r²SCAN+rVV10 gives the titanium iron ruthenium silicide Ti<sub>3</sub>FeRu<sub>5</sub>Si<sub>3</sub> in #44 an E<sub>mix</sub> (ref. TiFe<sub>2</sub>Si and TiRu<sub>2</sub>Si, both Fm-3m) of 19.14 meV per atom.